DFT (r2SCAN) run on La6CoNiIn2 in P-1 finished: volume = 30.8 Å³ per atom
DFT (r2SCAN) run on Pt₆MgLa₂B in R-3m finished: states at Fermi level with spin-orbit coupling = 0.30 per eV per atom, cohesive energy with spin-orbit coupling = 5.56 eV/atom